rock-salt TaC (space group Fm-3m) / r²SCAN / ρ 14.43 g/cc / formation energy ΔEcp relative to the most competing phases -30 meV per atom / energy of cohesion 8.47 eV atom⁻¹ / total density of states (TDOS) at EF 0.30 per eV per atom; vs experiment: density 14.5 g/cm³ (NaCl type, X-ray density), cohesive energy 8.46 eV per atom (NaCl type)